Computed values

The point defect Pd_Al in wurtzite aluminium nitride (total magnetic moment 2 μB for q = +1 and 3 μB for q = 0) was studied in DD-r2SCAN, where its generalised configuration coordinate offset ΔQ between the +1 and 0 charge states equals 1.69 amu^½ Å and its largest shift in atomic position between the relaxed +1 and 0 charge states equals 0.21 Å.

Within DFT-HSE06, C on O's site in monoclinic ZrO2 in P21/c (on the O site with 3 Zr neighbours at a mean 2.09 Å, net spin 1 μB at charge +1 and 0 μB at charge 0, in a metastable form at charge 0) (remark: one charge is never the lowest (negative U)) is found to have a generalised configuration coordinate offset ΔQ between the +1 and 0 charge states of 1.93 amu^½ Å and a largest shift in atomic position between the relaxed +1 and 0 charge states of 0.12 Å.

Within HISS, the point defect Ag_Zn in cubic zinc monosulfide (total magnetic moment 1 μB for q = 0 and 0 μB for q = -1) is found to have a generalised configuration coordinate offset ΔQ between the 0 and -1 charge states of 1.91 amu^½ Å and a largest shift in atomic position between the relaxed 0 and -1 charge states of 0.09 Å.

Within HISS, the Hᵢ–C_O center in beta-gallium sesquioxide (3-fold Ga-coordinated O site, mean distance 1.91 Å, total magnetic moment 0 μB for q = +1 and 1 μB for q = 0, metastable configuration for q = +1) (remark: one charge is never the lowest (negative U)) is found to have a generalised configuration coordinate offset ΔQ between the +1 and 0 charge states of 6.69 amu^½ Å and a largest shift in atomic position between the relaxed +1 and 0 charge states of 0.86 Å.

The Vac_Si–P_Ge center in zinc-blende Si₀.₅Ge₀.₅ (chemically ordered alloy, total spin moment of 2 μ_B in the -1 charge state and 1 μ_B in the -2 charge state) was studied in DD-r2SCAN (remark: the spin is unsure), where its generalised configuration coordinate offset ΔQ between the -1 and -2 charge states equals 2.57 amu^½ Å and its largest shift in atomic position between the relaxed -1 and -2 charge states equals 0.14 Å.

Within DD-r2SCAN, the Lu_Hf–In_Hf center in monoclinic hafnium(IV) oxide (μ_tot(q = -1) = 1 μB, μ_tot(q = -2) = 0 μB, q = -1 in a metastable atomic configuration) (remark: one charge is never the lowest (negative U); the pair isn't bound at some charges) is found to have a generalised configuration coordinate offset ΔQ between the -1 and -2 charge states of 3.60 amu^½ Å and a largest shift in atomic position between the relaxed -1 and -2 charge states of 0.17 Å.

Within DFT-HSE06, a Ga-site vacancy close to the interface of SiO₂ on the polar Al₀.₂₅Ga₀.₇₅N faces (depth 3.9 Å in Al₀.₂₅Ga₀.₇₅N, interface 2 = N-polar (0001̄) Al₀.₂₅Ga₀.₇₅N meeting SiO₂, 4 N nearest neighbours) (remark: one site in one model; the defect moves or rebonds away from this site; this method missed its lab check; includes rebonding) is found to have a mass-weighted structural difference between the equilibrium geometries in charge states +2 and 0 of 11.5 amu^½ Å.

a Si vacancy near the SiO₂/4H-SiC interface on the polar faces (model 3) (interface 1 between SiO₂ and the Si face, (0001), of 4H-SiC, site 0.6 Å into the 4H-SiC, bonded to 3 C and 1 O) was studied in DFT-HSE06 (remark: one site in one model; the defect moves or rebonds away from this site; includes a wider rearrangement of the stack; this method missed its lab check; includes rebonding), where its mass-weighted structural difference between the equilibrium geometries in charge states 0 and -2 equals 19.0 amu^½ Å.

The point defect F_O in ordered Hf₀.₅Zr₀.₅O₂ in #7 (1Hf+2Zr-coordinated O site (mean 2.11 Å), net spin polarization 1 μB in the 0 charge state and 0 μB in the -1 charge state) was studied in DFT-HSE06, where its generalised configuration coordinate offset ΔQ between the 0 and -1 charge states equals 4.40 amu^½ Å and its largest shift in atomic position between the relaxed 0 and -1 charge states equals 0.46 Å.

Within DFT-HSE06, interstitial-type O defect near the boundary of non-crystalline HfO₂ on non-crystalline In₃GaZn₂O₈ (0.5 Å deep in amorphous In₃GaZn₂O₈ measured from interface 2, 0 state with 1 Hf, 1 O and 2 Zn neighbours, -2 state with 2 Hf and 1 Zn neighbours) (remark: one site in one model; a metastable level; the glass itself may hold the carrier; includes a wider rearrangement of the stack; the defect moves or rebonds away from this site; this method missed its lab check; includes rebonding) is found to have a mass-weighted structural difference between the equilibrium geometries in charge states 0 and -1 of 25.4 amu^½ Å.

Within DFT-HSE06, vanadium substituting for La in A-lanthanum sesquioxide (μ_tot(q = -1) = 3 μB, μ_tot(q = -2) = 4 μB, q = -2 in a metastable atomic configuration) is found to have a generalised configuration coordinate offset ΔQ between the -1 and -2 charge states of 3.13 amu^½ Å and a largest shift in atomic position between the relaxed -1 and -2 charge states of 0.12 Å.

The Hᵢ–Sn_C center in diamond (carbon) (total magnetic moment 0 μB for q = +1 and 1 μB for q = 0) was studied in DD-r2SCAN (remark: the pair isn't bound at some charges), where its generalised configuration coordinate offset ΔQ between the +1 and 0 charge states equals 2.17 amu^½ Å and its largest shift in atomic position between the relaxed +1 and 0 charge states equals 0.78 Å.

The Hᵢ–F_O center in α-quartz silicon(IV) oxide in #154 (total magnetic moment 1 μB for q = -1 and 0 μB for q = -2) was studied in DFT-r2SCAN (remark: it has rearranged away from the named sites; one charge is never the lowest (negative U); the pair isn't bound at some charges), where its generalised configuration coordinate offset ΔQ between the -1 and -2 charge states equals 3.85 amu^½ Å and its largest shift in atomic position between the relaxed -1 and -2 charge states equals 0.66 Å.

Within HISS, the point defect Pt_Al in α-aluminum(III) oxide in #167 (total magnetic moment 0 μB for q = +1 and 1 μB for q = 0) is found to have a generalised configuration coordinate offset ΔQ between the +1 and 0 charge states of 1.69 amu^½ Å and a largest shift in atomic position between the relaxed +1 and 0 charge states of 0.20 Å.

The point defect Cr_Zn in wurtzite zinc monoxide (total magnetic moment 2 μB for q = +2 and 3 μB for q = +1) was studied in DFT-HSE06, where its generalised configuration coordinate offset ΔQ between the +2 and +1 charge states equals 2.24 amu^½ Å and its largest shift in atomic position between the relaxed +2 and +1 charge states equals 0.19 Å.

N on O's site next to Si on Ga's site in InGaZnO4 in P2/m (with its cations ordered, on the O site with 2 Ga + 2 Zn neighbours at a mean 2.03 Å, net spin 1 μB at charge +3 and 0 μB at charge +2) was studied in DD-r2SCAN (remark: the pair isn't bound at some charges), where its generalised configuration coordinate offset ΔQ between the +3 and +2 charge states equals 4.12 amu^½ Å and its largest shift in atomic position between the relaxed +3 and +2 charge states equals 0.39 Å.

The point defect Mn_Al in rhombohedral lanthanum aluminium oxide (total magnetic moment 4 μB for q = 0 and 5 μB for q = -1) was studied in HISS, where its generalised configuration coordinate offset ΔQ between the 0 and -1 charge states equals 2.81 amu^½ Å and its largest shift in atomic position between the relaxed 0 and -1 charge states equals 0.17 Å.

the oxygen vacancy (V_O) close to the interface of ZnO(112̄0) with amorphous Al₂O₃ (interface 1, depth 2.1 Å into a-Al₂O₃, 3 aluminum neighbors) was studied in DFT-HSE06 (remark: one site in one model; one charge is only metastable; not converged with the cell's size; a lower structure may be missing; this method missed its lab check; includes rebonding), where its mass-weighted structural difference between the equilibrium geometries in charge states +2 and 0 equals 17.7 amu^½ Å.

Within DFT-HSE06, V_N defect in the interface region of Si₃N₄ on GaN(11̄00) (1.6 Å into the GaN from interface 2, site bonded to 4 Ga) (remark: one site in one model; not converged with the cell's size; this method missed its lab check) is found to have a mass-weighted structural difference between the equilibrium geometries in charge states +3 and +1 of 8.1 amu^½ Å.

The point defect N_O in rutile germanium(IV) oxide (μ_tot(q = +4) = 1 μB, μ_tot(q = +3) = 0 μB, q = +3 in a metastable atomic configuration) was studied in DD-r2SCAN (remark: it has rearranged away from the named sites; the same atoms are lower as another defect; one charge is never the lowest (negative U)), where its generalised configuration coordinate offset ΔQ between the +4 and +3 charge states equals 2.54 amu^½ Å and its largest shift in atomic position between the relaxed +4 and +3 charge states equals 0.23 Å.

H interstitial near the a-SiO₂/β-Ga₂O₃(2̄01) interface (0.1 Å into the β-Ga2O3 from interface 2, bonded to 1 O at charge +1, bonded to 1 Ga at charge -1) was studied in DFT-HSE06 (remark: one site in one model; its depth differs with its charge; this method missed its lab check; includes rebonding), where its mass-weighted structural difference between the equilibrium geometries in charge states +1 and -1 equals 7.9 amu^½ Å.

interstitial-type O defect near the boundary of non-crystalline HfO₂ on non-crystalline InGa₃Zn₂O₈ (0.1 Å past interface 2 into the amorphous HfO₂, for q = +2 bound to 1 In + 2 O, for q = -2 bound to 2 Ga + 1 In + 1 Zn) was studied in DFT-HSE06 (remark: one site in one model; one charge is only metastable; the glass itself may hold the carrier; the defect moves or rebonds away from this site; this method missed its lab check; includes rebonding), where its mass-weighted structural difference between the equilibrium geometries in charge states 0 and -1 equals 18.3 amu^½ Å.

Within HISS, the Vac_As–N_As center in zinc-blende gallium monoarsenide in #216 (total magnetic moment 0 μB for q = +1 and 1 μB for q = 0) (remark: one charge is never the lowest (negative U)) is found to have a generalised configuration coordinate offset ΔQ between the +1 and 0 charge states of 4.56 amu^½ Å and a largest shift in atomic position between the relaxed +1 and 0 charge states of 0.50 Å.

Within HISS, the Fᵢ–Vac_Ga center in wurtzite gallium mononitride (total magnetic moment 0 μB for q = -2 and 1 μB for q = -3) (remark: one charge is never the lowest (negative U)) is found to have a generalised configuration coordinate offset ΔQ between the -2 and -3 charge states of 6.53 amu^½ Å and a largest shift in atomic position between the relaxed -2 and -3 charge states of 1.29 Å.

Within HISS, the point defect Tc_Si in elemental silicon-I (total magnetic moment 1 μB for q = 0 and 0 μB for q = -1) is found to have a generalised configuration coordinate offset ΔQ between the 0 and -1 charge states of 0.63 amu^½ Å and a largest shift in atomic position between the relaxed 0 and -1 charge states of 0.04 Å.

The point defect O_F in cubic CaF₂ (calcium difluoride) in #225 (total magnetic moment 1 μB for q = +2 and 0 μB for q = +1) was studied in DD-r2SCAN, where its generalised configuration coordinate offset ΔQ between the +2 and +1 charge states equals 4.14 amu^½ Å and its largest shift in atomic position between the relaxed +2 and +1 charge states equals 0.37 Å.

The Ti_Si–C_Si center in beta-trisilicon tetranitride (μ_tot(q = -1) = 1 μB, μ_tot(q = -2) = 0 μB, q = -2 in a metastable atomic configuration) was studied in DFT-HSE06 (remark: it has rearranged away from the named sites), where its generalised configuration coordinate offset ΔQ between the -1 and -2 charge states equals 5.32 amu^½ Å and its largest shift in atomic position between the relaxed -1 and -2 charge states equals 0.62 Å.

Within DFT-HSE06, interstitial hydrogen close to the interface of o-HfO₂(100) with amorphous SiO₂ (distance to interface 1 = 6.4 Å, in a-SiO₂, CN(O) = 1 at q = +1, CN(Si) = 1 at q = -1) (remark: one site in one model; its depth differs with its charge; this method missed its lab check; includes rebonding) is found to have a mass-weighted structural difference between the equilibrium geometries in charge states +1 and -1 of 9.5 amu^½ Å.

The point defect Re_Mg in rock-salt magnesium monoxide (total magnetic moment 3 μB for q = +2 and 2 μB for q = +1) was studied in DFT-HSE06, where its generalised configuration coordinate offset ΔQ between the +2 and +1 charge states equals 1.06 amu^½ Å and its largest shift in atomic position between the relaxed +2 and +1 charge states equals 0.10 Å.

The point defect Cr_In in zinc-blende indium monophosphide (total magnetic moment 3 μB for q = 0 and 4 μB for q = -1) was studied in DFT-r2SCAN, where its generalised configuration coordinate offset ΔQ between the 0 and -1 charge states equals 2.61 amu^½ Å and its largest shift in atomic position between the relaxed 0 and -1 charge states equals 0.12 Å.

Within HISS, the point defect As_B in cubic boron monoarsenide (total magnetic moment 1 μB for q = +1 and 0 μB for q = 0) is found to have a generalised configuration coordinate offset ΔQ between the +1 and 0 charge states of 0.70 amu^½ Å and a largest shift in atomic position between the relaxed +1 and 0 charge states of 0.04 Å.

Within DD-r2SCAN, Ti on Zn's site in zinc-blende ZnSe in F-43m (net spin 0 μB at charge +2 and 1 μB at charge +1) is found to have a generalised configuration coordinate offset ΔQ between the +2 and +1 charge states of 2.39 amu^½ Å and a largest shift in atomic position between the relaxed +2 and +1 charge states of 0.09 Å.